[r²SCAN] ReBi16Lu15O48 in P1, No. 1: ρ = 9.49 g/cm3, decomposition energy ΔE_d (compound minus competing phases) = 77 meV per atom, cohesive energy = 5.50 eV atom⁻¹
[r²SCAN] Al3Mn in P-6m2, No. 187: ρ = 3.77 g/cm3, decomposition energy ΔE_d (compound minus competing phases) = 66 meV per atom, cohesive energy = 3.66 eV atom⁻¹, Fermi-level density of states = 0.33 per eV per atom [lab value: Al3Mn (phase not stated): density = 3.896 g/cm³ (X-ray)]
[r²SCAN] AuZr in P4/mmm, No. 123: ρ = 12.17 g/cm3, decomposition energy ΔE_d (compound minus competing phases) = 76 meV per atom, cohesive energy = 5.08 eV atom⁻¹, Fermi-level density of states = 0.85 per eV per atom
[r²SCAN] Hf3Pd4P3 in Pnma: ρ = 11.28 g/cm3, decomposition energy ΔE_d (compound minus competing phases) = 26 meV per atom, cohesive energy = 5.59 eV atom⁻¹, Fermi-level density of states = 0.43 per eV per atom
[r²SCAN] Co3Fe5 in Im-3m, No. 229: ρ = 8.30 g/cm3, decomposition energy ΔE_d (compound minus competing phases) = -1 meV per atom, cohesive energy = 4.87 eV atom⁻¹, Fermi-level density of states = 0.24 per eV per atom
[r2SCAN+rVV10] NaPF6 in Fm-3m, No. 225: ρ = 2.46 g/cm3, decomposition energy ΔE_d (compound minus competing phases) = 20 meV per atom, cohesive energy = 4.20 eV atom⁻¹ [lab value: density = 2.505 g/cm³ (cubic)]
[r²SCAN] Zn3Rb2S4 in Ibam, No. 72: ρ = 3.81 g/cm3, decomposition energy ΔE_d (compound minus competing phases) = -25 meV per atom, cohesive energy = 3.13 eV atom⁻¹
[LDA] MnP-type NiSi: ρ = 6.26 g/cm3, decomposition energy ΔE_d (compound minus competing phases) = -42 meV per atom, Fermi-level density of states = 0.24 per eV per atom [lab value: density = 5.86 g/cm³ (B31 (MnP type))]
[r²SCAN] NbCoB3 in Cmcm, no spin: ρ = 7.07 g/cm3, cohesive energy = 6.49 eV atom⁻¹, Fermi-level density of states = 0.264 per eV per atom
[r²SCAN] PbPt8 in C2/m, No. 12, nonmagnetic calculation: ρ = 20.02 g/cm3, cohesive energy = 5.37 eV atom⁻¹, Fermi-level density of states = 0.76 per eV per atom
[r²SCAN] TaLaN3 in Cm, No. 8: ρ = 8.61 g/cm3, decomposition energy ΔE_d (compound minus competing phases) = 54 meV per atom, cohesive energy = 6.63 eV atom⁻¹
[r²SCAN] RhNi4La in Cmmm, No. 65: ρ = 8.99 g/cm3, decomposition energy ΔE_d (compound minus competing phases) = 6 meV per atom, cohesive energy = 4.96 eV atom⁻¹, Fermi-level density of states = 0.77 per eV per atom